Calculated properties

Q: What does r2SCAN give for tetragonal lithium cobalt telluride (LiCoTe) in P4/nmm?
A: The calculated energy band gap is 0.00 eV.

Task: estimate the PET-OMat, harmonic, on a structure that the potential relaxed and DFT didn't result for orthorhombic strontium rhodium oxide (Sr3RhO5) in Immm.
Answer: lowest zone-center optical phonon frequency (MLIP, imaginary shown as negative) -37 cm-1, highest Γ-point phonon frequency without LO-TO splitting (machine-learning potential) 715 cm-1, MLIP-predicted frequency of the softest cell-doubling mode (negative for an unstable mode) -169 cm-1, wavenumber of the largest imaginary mode from a machine-learned force field (written as negative, 0 if absent) -169 cm-1 and upper limit of the phonon spectrum predicted by an ML potential 780 cm-1

Task: estimate the HSE06 result for triclinic vanadium technetium oxide (V5Tc5O24) in P1.
Answer: volume per atom 16.3 Å^3/atom

Q: What does r²SCAN+rVV10 give for the (001) face of orthorhombic sodium cadmium bismuth oxide (Na3CdBiO) in Cmcm?
A: The surface energy σ is 0.50 J m⁻².

Q: What does r2SCAN give for nantokite (copper monochloride)?
A: The net magnetic moment μ is 0.00 μ_B/atom.

Q: What does r2SCAN give for the (20-1) surface of Zr2(CN2)N2 in P21/c?
A: The surface energy σ is 1.10 J m⁻².

Task: estimate the r2SCAN result for monoclinic NaBa2B17C in Cm.
Answer: formation energy from the elements -0.37 eV per atom

Q: What does r²SCAN+rVV10 give for tetragonal Cu2MgGeSe4 in I-4?
A: The bulk elastic modulus is 65 GPa.

Q: What does r²SCAN+DMFT at 600 K with a fixed double counting, paramagnetic give for tetragonal molybdenum palladium telluride (MoPd5Te) in P4/mmm (double counting: fixed, bands: r2scan, kelvin: 600)?
A: The DMFT bandgap Eg in the PM phase is 0.0 eV, the effective mass enhancement from dynamical mean-field theory is 1.38, the largest PM-state long-lived site magnetic moment along one axis calculated with DMFT is 0.92 μ_B and the largest equal-time local moment ⟨m_z²⟩^(1/2) from dynamical mean-field theory (DMFT) is 2.05 μ_B.

Task: estimate the r2SCAN result for hexagonal Zr2W3Mn intermetallic in P63/mmc.
Answer: density ρ 12.26 g/cc, energy above the convex hull of competing phases 59 meV/atom, E_coh per atom 6.50 eV per atom and DOS at EF 0.48 per eV per atom

Task: estimate the r²SCAN+rVV10 result for the tetragonal yttrium(III) phosphate(310) surface.
Answer: surface energy σ 1.13 J m⁻²

Q: What does HSE06 give for monoclinic CrPoI in P21/m?
A: The calculated lowest direct bandgap is 1.35 eV.

Q: What does r2SCAN give for the (001) surface of Ga2V4S7 in C2/m?
A: The ionization potential (IP) is 4.02 eV.

Task: estimate the r2SCAN result for the (10-1) face of monoclinic barium bismuth oxide (Ba3BiO6) in P21/c.
Answer: surface energy σ 0.28 J m⁻²

Task: estimate the r2SCAN result for the (100) face of orthorhombic rubidium stannate (Rb2SnO3) in Cmcm.
Answer: surface energy σ 0.44 J m⁻²

Task: estimate the r2SCAN result for the (001) face of orthorhombic sodium iridium oxide (Na2IrO4) in Pbca.
Answer: work function φ 3.98 eV

Task: estimate the r²SCAN+rVV10 result for monoclinic copper hafnium oxide (Cu2HfO3) in P21/c.
Answer: net magnetic moment μ 0.00 μ_B/atom

Task: estimate the r2SCAN result for orthorhombic scandium palladium boride (ScPdB) in Pmmm.
Answer: bulk elastic modulus 154 GPa

Q: What does r2SCAN give for LaSc2N3 in Imm2?
A: The density ρ is 5.49 g/cc, the energy above the convex hull of competing phases is 102 meV/atom and the E_coh per atom is 6.25 eV per atom.

Q: What does r²SCAN+rVV10 give for monoclinic SnP2S7 in P2/c?
A: The density ρ is 2.50 g/cc, the energy above the convex hull of competing phases is 93 meV/atom and the E_coh per atom is 3.45 eV per atom.

Q: What does r2SCAN give for tetragonal mercury difluoride (HgF2) in P42/mnm?
A: The formation energy from the elements is -1.56 eV per atom.
Experiment gives HgF2 (Fm-3m) a formation enthalpy of -405 kJ/mol (298 K).

Task: estimate the r²SCAN+rVV10 result for monoclinic LaTiSbS6 in P21/m.
Answer: density ρ 4.06 g/cc, energy above the convex hull of competing phases 87 meV/atom and E_coh per atom 4.62 eV per atom

Task: estimate the r2SCAN result for monoclinic lithium ruthenium oxide (Li5RuO4) in C2/m.
Answer: bulk elastic modulus 86 GPa

Task: estimate the AFQMC on cohesion (with the RPA's size correction) result for tetragonal CuGa2AsSe2 in I-4m2.
Answer: AFQMC cohesive energy 3.49 eV per atom and correlation fraction of the cohesive energy (E_coh^corr/E_coh) 47 %